DFT results

Compound	Space group	Case	Method	Remark	Calculated widest gap near the Fermi level [eV]	Calculated gap between filled and empty levels [eV]
KIrS2 (potassium iridium sulfide)	R-3m	neutral vacant Ir site (Va(Ir)), supercell of 28 atoms	AM05	doubtful: the moment doesn't fit the electron count, so bands are partly filled on this k-mesh	1.073	0.000